First-principles data

When cerium platinum antimonide (CePt5Sb) (space group P-1) is calculated with r²SCAN, the formation energy from the elements is -0.77 eV atom⁻¹.